Calculated properties

tetragonal In<sub>5</sub>AlP<sub>6</sub> (P-4m2), neutral In antisite on the P site (In<sub>P</sub>) (site 3 of 3), simulation box of 24 atoms
functional: GGA-PBE
remark: doubtful
net μ<sub>spin</sub> per cell: 0.180 Bohr magnetons
maximum local spin moment: 0.061 Bohr magnetons

CdCl<sub>2</sub>, neutral Cl vacancy defect (Vac<sub>Cl</sub>) in a sheet, simulation box of 36 atoms
functional: HSEsol
net μ<sub>spin</sub> per cell: 1 Bohr magnetons
maximum local spin moment: 0.071 Bohr magnetons

orthorhombic FeTeSe (Pmn2<sub>1</sub>), Mn atom occupying a Fe lattice site (Mn<sub>Fe</sub>), with 12.5% manganese
functional: GGA-PBE
net μ<sub>spin</sub> per cell: 1 Bohr magnetons
maximum local spin moment: 1.407 Bohr magnetons

trigonal Si<sub>3</sub>Ge<sub>2</sub>Sn (P3m1), neutral H at an interstitial site (H<sub>i</sub>), simulation box of 24 atoms
functional: GGA-PBEsol
remark: doubtful
net μ<sub>spin</sub> per cell: 0.196 Bohr magnetons
maximum local spin moment: 0.012 Bohr magnetons

calcite-type FeBO<sub>3</sub>, Si atom occupying a B lattice site (Si<sub>B</sub>), with 12.5% silicon
functional: GGA-PBEsol
remark: not the ground state
net μ<sub>spin</sub> per cell: 38.91 Bohr magnetons
maximum local spin moment: 3.781 Bohr magnetons

MgZnSiO4 (I212121), Al substituting for Zn, 1 in 4
functional: HSEsol
remark: doubtful
net μ<sub>spin</sub> per cell: 0.000 Bohr magnetons
maximum local spin moment: 0.000 Bohr magnetons

monoclinic InGa<sub>3</sub>AlAs<sub>5</sub> (Cm), neutral Ga self-interstitial (Ga<sub>i</sub>), simulation box of 30 atoms
functional: PBEsol+D3(BJ)
remark: doubtful
net μ<sub>spin</sub> per cell: 0.000 Bohr magnetons
maximum local spin moment: 0.000 Bohr magnetons

trigonal Cd<sub>3</sub>Zn<sub>3</sub>S<sub>5</sub>Te (P3m1), Al atom occupying a Zn lattice site (Al<sub>Zn</sub>) (site 1 of 3), 1 in every 9 substituted
functional: LDA
remark: doubtful
net μ<sub>spin</sub> per cell: 0.465 Bohr magnetons
maximum local spin moment: 0.063 Bohr magnetons

orthorhombic Sn<sub>3</sub>SiO<sub>8</sub> (Cmmm), N atom occupying an O lattice site (N<sub>O</sub>) (next to 1 Si and 2 Sn), 1 in every 16 substituted
functional: LDA
net μ<sub>spin</sub> per cell: 1 Bohr magnetons
maximum local spin moment: 0.901 Bohr magnetons

tetragonal RbCuTe (P4/nmm), Co atom occupying a Cu lattice site (Co<sub>Cu</sub>), +1% (001) epitaxial strain, dopant fraction 1/8
functional: GGA-PBE
remark: doubtful: the moment doesn't fit the electron count, so bands are partly filled on this k-mesh
net μ<sub>spin</sub> per cell: 2.112 Bohr magnetons
maximum local spin moment: 1.744 Bohr magnetons

antiperovskite Na<sub>3</sub>OCl, Se atom occupying a Cl lattice site (Se<sub>Cl</sub>), 1 in every 8 substituted
functional: GGA-PBEsol
net μ<sub>spin</sub> per cell: 0.999 Bohr magnetons
maximum local spin moment: 0.152 Bohr magnetons

monoclinic Ta<sub>3</sub>NbO<sub>10</sub> (Cm), N atom occupying an O lattice site (N<sub>O</sub>) (site 4 of 8), with 10% nitrogen
functional: GGA-PBEsol
net μ<sub>spin</sub> per cell: 0.918 Bohr magnetons
maximum local spin moment: 0.224 Bohr magnetons